- MgO (Fm-3m), Ni on Mg's site, charge +1, spin 1/2, about D4h symmetry, nucleus: Ni with 6 O at 1.94 to 2.13 Å, part of the defect and with the most spin: HSE06 (remark: not checked against measurements) quadrupole coupling eQVzz/h of ⁶¹Ni -42.0 MHz, field-gradient asymmetry η 0.00